Calculated properties

According to SevenNet-0 (machine-learned potential), MgCNi3 [Pm-3m] (-0.8% biaxial strain in the (001) plane) has an elastic strain energy of 0.833 meV atom⁻¹ and a mean in-plane normal stress in the tension-positive convention of -1.515 GPa.